Calculated properties

Hg4PbSeTe4 (R3m, rhombohedral), on the lattice of CdHg4SeTe4 / DFT-PBEsol (remark: without LO-TO splitting) / top optical phonon 155 cm-1
Na2AcYS4 (sodium actinium yttrium sulfide) (P2/m, monoclinic), at 4.5 GPa / hybrid DFT (HSE06) / calculated smallest direct gap 3.217 eV